When the aqueous oxidation of the Si-Si bond of Si(SiH3)(SnH3)(OH)-SiH3 (a cluster model of SiGeSn) by H2O2 (3 further explicit waters, etchant at 1 mol/L, one-step oxidation) is calculated with LC-ωPBE-D3(BJ)/SMD//B3LYP-D4 (remark: this method missed its lab check), the ΔG of the reactant complex vs. separated reactants (25 °C) is 21.2 kJ/mol, the Gibbs energy of the transition state relative to the separated reactants (2 Si-O bonds form, Si-Si breaks, O-O breaks and 4 H transfers, 25 °C) is 167.2 kJ/mol and the G(product complex) − G(separated reactants) at 25 °C is -488.1 kJ/mol.

When the aqueous oxidation of the Ge-Ge bond of Ge(GeH3)F2-GeH3 (a cluster model of germanium) by peracetic acid (3 further explicit waters, etchant at 1 mol/L, multistep oxidation) is calculated with ωB97M-V/SMD//B3LYP-D4 (remark: this method missed its lab check), the ΔG of the reactant complex vs. separated reactants (25 °C) is 20.8 kJ/mol, the G(adduct intermediate) − G(separated reactants) at 25 °C is 43.8 kJ/mol, the G$_{rel}$ of TS2 (Ge–O formation, Ge–Ge and O–O scission, 25 °C, zero at isolated reactants) is 112.6 kJ/mol and the G(product complex) − G(separated reactants) at 25 °C is -358.8 kJ/mol.

We ran PBE0-D3(BJ)/SMD//B3LYP-D4 on the aqueous cleavage of the Ge-Ge bond of Ge(GeH3)2(OH)-GeH3 (a cluster model of germanium) by HF2⁻ (3 further explicit waters, etchant at 1 mol/L, direct path with no adduct) (remark: this method missed its lab check) and found that its ΔG of the reactant complex vs. separated reactants (25 °C) is 19.3 kJ/mol, its G(TS1) − G(separated reactants) for Ge-F formation and Ge-Ge cleavage at 25 °C is 123.2 kJ/mol, its relative Gibbs energy ΔG of the intermediate (bond cleaved, incoming group bound to the central atom, 25 °C, separated reactants as zero) is 119.6 kJ/mol, its ΔG‡ of TS2 (3 H transfers) measured from the separated reactants at 25 °C is 133.2 kJ/mol and its G(product complex) − G(separated reactants) at 25 °C is 32.7 kJ/mol.

When Si–Si scission in Si(SiH$_{3}$)$_{2}$(OH)-SiH$_{3}$ (Si cluster model) by HO$_{2}$⁻ in water without O–O scission (microsolvated by 3 extra waters, 1 mol/L etchant, associative route) is calculated with ωB97M-V/C-PCM//B3LYP-D4 (remark: this method missed its lab check), the ΔG of the reactant complex vs. separated reactants (25 °C) is -19.4 kJ/mol, the relative Gibbs energy of TS1 (Si-O formation, 25 °C, separated reactants taken as zero) is 12.0 kJ/mol, the G(first intermediate, adduct) − G(separated reactants) at 25 °C is -9.6 kJ/mol, the G$_{rel}$ of the second TS (Si–Si bond rupture, 25 °C, zero at the isolated reactants) is 19.8 kJ/mol, the ΔG of the second intermediate vs. separated reactants (bond broken, new group bound to the center, 25 °C) is 4.9 kJ/mol and the Gibbs free energy change at 25 °C from the isolated reactants to the third transition state (transfer of hydrogen) is 9.1 kJ/mol.

When acidic In–O hydrolysis (cluster: In(OH)F(H$_{2}$O)-OIn(OH)$_{2}$(H$_{2}$O), model for: In$_{2}$O$_{3}$, etchant: aq. H$_{3}$O⁺) (1 M etchant, +3 explicit H2O, hydrolytic cleavage) is calculated with r²SCAN-D4/SMD//B3LYP-D4 (remark: this method missed its lab check; includes the metal's uptake of water; the metal may hold too few waters; forms with a further bridge, which can be much lower, were left out), the ΔG of the reactant complex vs. separated reactants (25 °C) is -84.4 kJ/mol, the G(TS) − ΣG(isolated reactants) for In–O bond cleavage at 25 °C is -33.0 kJ/mol and the G(product complex) − G(separated reactants) at 25 °C is -49.5 kJ/mol.

When the aqueous oxidation of the Ge-Ge bond of GeH2(GeH3)-GeH3 (a cluster model of germanium) by peracetic acid with HF (microsolvated by 3 additional waters, 1 M etchant with its components preassociated, oxidation in a single step) is calculated with PBE0-D3(BJ)/SMD//B3LYP-D4 (remark: this method missed its lab check), the ΔG of the reactant complex vs. separated reactants (25 °C) is 21.7 kJ/mol, the Gibbs energy of the transition state relative to the separated reactants (2 Ge-O bonds form, Ge-Ge breaks, O-O breaks and H transfer, 25 °C) is 129.0 kJ/mol and the G(product complex) − G(separated reactants) at 25 °C is -324.1 kJ/mol.

When Si–O bond cleavage by aqueous F⁻ in the low-k organosilicate cluster model Si(OSiH$_{3}$)$_{2}$(CH$_{3}$)-OSiH$_{3}$ (microsolvated by 3 extra waters, 1 mol/L etchant, associative route) is calculated with ωB97M-V/C-PCM//B3LYP-D4 (remark: this method missed its lab check), the ΔG of the reactant complex vs. separated reactants (25 °C) is 49.1 kJ/mol, the relative Gibbs energy of TS1 (Si-F formation, 25 °C, separated reactants taken as zero) is 58.0 kJ/mol, the G(adduct intermediate) − G(separated reactants) at 25 °C is 41.6 kJ/mol, the G(TS2) − G(separated reactants) for the Si–O bond-breaking step at 25 °C is 79.6 kJ/mol and the G(product complex) − G(separated reactants) at 25 °C is 68.7 kJ/mol.

When the aqueous cleavage of the B-O bond of B(OH)2-OPO(OH)2 (a cluster model of borophosphosilicate glass) by water (3 further explicit waters, in pure water, associative path) is calculated with PBE0-D3(BJ)/SMD//B3LYP-D4 (remark: this method missed its lab check), the ΔG of the reactant complex vs. separated reactants (25 °C) is -20.8 kJ/mol, the relative Gibbs energy of TS1 (B-O formation, 25 °C, separated reactants taken as zero) is 9.2 kJ/mol, the G(first intermediate, adduct) − G(separated reactants) at 25 °C is -3.8 kJ/mol, the Gibbs free energy of the second intermediate (adduct) relative to the separated reactants at 25 °C is -7.0 kJ/mol, the G(TS3, B-O breaking) − ΣG(isolated reactants) at 25 °C is 3.1 kJ/mol and the G(product complex) − G(separated reactants) at 25 °C is -35.6 kJ/mol.